The (11-20) surface of NaNbO3 (space group R3c) (5.5 Å film) was studied in GGA-PBEsol, where its calculated VBM–CBM gap equals 3.4 eV. When bulk NaNbO3 (Pbcm) is measured, the band gap is 3.4 eV (photoconductivity).